DFT results

## Al$_{7}$BN$_{8}$ (Cm), $\mathrm{K_{i}}$ defect, ordered alloy
DD-RSH-CAM results
remark: the guest may have taken a host atom's site; this charge state isn't settled
nearest-neighbour distance d$_{NN}$ of K (neighbour: N), charge -1: 2.39 Å
nearest-neighbour distance d$_{NN}$ of K (neighbour: N), charge -3: 2.37 Å